Simulation summary

Calculations on orthorhombic Sc5Pd4Si6 in Immm, #71 with r2SCAN meta-GGA yield a perceptual lightness L* of 76, an a* of -1, a color parameter b* of 1 and a C* (CIELAB color) of 1.
Calculations on trigonal Sc2Ir3Ga in P-3m1, #164 with r2SCAN meta-GGA yield a perceptual lightness L* of 77, an a* of 0.00, a color parameter b* of 12 and a C* (CIELAB color) of 12.
With r2SCAN meta-GGA, we obtain for KCuScS3 in P21/m a perceptual lightness L* of 45, an a* of 7, a color parameter b* of -10 and a C* (CIELAB color) of 12.
Calculations on Y2CuGa3 in P3m1 with r2SCAN meta-GGA yield a perceptual lightness L* of 81, an a* of -3, a color parameter b* of 8 and a C* (CIELAB color) of 8.